Computed values

According to LAK + Landauer transport, interstitial O at the (9 -5 -4 -3)/(-3 8 -5 -7) asymmetric grain boundary (77°) of hcp Ru (site ranked 1 of 116 by stability with a machine-learned interatomic potential (1 = most stable), 1.09 solute atoms/nm²) (remark: the same calculation in r2SCAN missed its lab check on pure metals' clean boundaries) has a specific resistance added to the clean boundary's of 0.040 fΩ m², a specific resistance of 0.752 fΩ m², a mean electron reflection probability (incident from the (9 -5 -4 -3) grain) of 52.7 %, a mean electron reflection probability (incident from the (-3 8 -5 -7) grain) of 56.3 % and a Landauer conductance per area of 0.7249 ×10¹⁵ S/m². According to LAK on r2SCAN geometries, a Ga atom (neighbours O at 1.79, 1.82 and 1.83 Å; nearest metal In at 2.87 Å; 2.52 Å from the defect) with the most spin in its sphere at an O vacancy holding one H (charge 0; as H on metal; the missing O was bonded to 2 Ga and 1 Zn; nearest metals Ga at 1.9 Å, Zn at 1.9 Å, Ga at 2.5 Å, Ga at 3.2 Å and In at 3.4 Å) in amorphous InGaZnO_x (In/Ga/Zn molar ratio 1/3/2) (remark: not checked against measurements; a learned potential made the glass; the isotropic part lacks core polarization; this form is never the stable one in HSE06) has an isotropic ⁶⁹Ga hyperfine coupling of 1101 MHz, a principal ⁶⁹Ga hyperfine value (smallest in size) of 1040 MHz, a principal ⁶⁹Ga hyperfine value (middle in size) of 1043 MHz and a principal ⁶⁹Ga hyperfine value (largest in size) of 1222 MHz. At the transition-state theory on r2SCAN+rVV10 level, the reaction O-H* + MoCl5 → O-MoCl4* + HCl on Cu2O(100) with a bridging OH density of 5.6 nm⁻², as a model of the native oxide on Cu (supercell area 1.43 nm², p_gas = 10 Pa) (remark: this method missed its lab check on sticking probabilities; a lower path may exist) shows a log10 of the reverse rate constant in s⁻¹ (250 °C) of 8.0 and a log10 of the reaction probability per collision (250 °C) of 0.0. At the RPBE level, the fcc Rh(111) / 4 atomic planes of Mo2N (fcc metal with ordered N in half of its octahedral holes)(001) / fcc Rh(111) junction (bottom-to-top order, 15:5:15 commensurate interface supercell (surface cells per layer), max. strain 2.5%, layer-to-layer twist of close-packed rows 4°, then 4°, top electrode twinned with respect to the bottom one) (remark: the same calculation in r2SCAN missed its lab check; an idealized interface) shows a work of adhesion (between the Mo2N and the upper Rh) of 2.77 J/m².